- hydroxylated monoclinic HfO2(-111), with 2.3 terminal OH and 2.3 bridging OH per nm², reaction OH* + BuSH → SBu* + H2O (BuSH = butanethiol), 1.31 nm² cell: r2SCAN+rVV10 Hf–S bond length of the newly formed bond in the product 2.54 Å
- a-SiO₂ with 4.1 F/nm², reaction Mo(PhEt)2 → Mo(PhEt)* + PhEt (Mo(PhEt)2 = bis(ethylbenzene)molybdenum), 1.45 nm² supercell: HSE06-D3(BJ)//r2SCAN+rVV10 (remark: not checked against measurements; a structure isn't fully relaxed; one patch of a glass that a learned potential made; the slab has a lower form) energy of the separated products relative to the separated reactants 2.89 eV, overall energy change from isolated reactants to isolated products (with annealing of the surface) 2.39 eV
- bare TiN(100), bis(ethylcyclopentadienyl)ruthenium adsorbed on a full inhibitor layer of 1,2-ethanedithiol (bound by ethanedithiol → C2H5S2* + ½ H2; 3.4 per nm²), less one molecule per cell,, 1.78 nm² cell: rev-vdW-DF2//r2SCAN+rVV10 (remark: not checked against measurements; the reference layer relaxed to a lower form) molecular adsorption energy (negative if bound) -1.04 eV
- bare Pt(111), (cyclopentadienyl)tris(dimethylamido)hafnium adsorbed, 1.07 nm² cell, gas at 10 Pa: transition-state theory on r2SCAN+rVV10 (remark: its electronic state is in doubt) log10 of the equilibrium fractional coverage by the intact molecule at 250 °C, ignoring reactions 0.0
- (2×1) oxygen-covered W(110) surface (½ ML in threefold sites), MoCl5 adsorbed on a full inhibitor layer of butanethiol (bound by BuSH → C4H9S* + ½ H2; 5.3 per nm²), 1.70 nm² supercell: rev-vdW-DF2//r2SCAN+rVV10 (remark: not checked against measurements; the adsorbed precursor is ionized, so this holds only at about one per cell) molecular adsorption energy (negative if bound) -1.14 eV
- product state of O-H* + CoCp(CO)2 → O-Co(CO)₂* + CpH on a-Al₂O₃ at 7.2 OH nm⁻², H2 adsorbed, 1.11 nm² supercell: ωB97M-V//r2SCAN+rVV10 (remark: not checked against measurements; one patch of a glass that a learned potential made; the slab has a lower form) molecular adsorption energy (negative if bound) -0.11 eV
- bare ruthenium(0001), reaction MoO2(acac)2 → C10H13MoO6* + H* (by C-H scission; MoO2(acac)2 = bis(acetylacetonato)dioxomolybdenum), 1.57 nm² supercell: r2SCAN+rVV10 (remark: a structure isn't fully relaxed) q_Bader of the reacting Ru atom at the transition state 0.05 e, q_Bader of the reacting C atom at the transition state -0.10 e, q_Bader of the reacting H atom at the transition state -0.02 e
- amorphous MoO3 with 4.1 OH per nm² (a model of molybdenum's native oxide), carrying the product of O-H* + Ru(EtCp)2 → O-Ru(EtCp)* + EtCpH, reaction Ru(EtCp)* + H2 → RuH(EtCp)* + H* (with that H on an atom that held the fragment), 1.46 nm² supercell: r2SCAN+rVV10 (remark: not checked against measurements; one patch of a glass that a learned potential made; the reference surface relaxed to a lower form) reaction energy with the products still adsorbed, referenced to the separated reactants -0.31 eV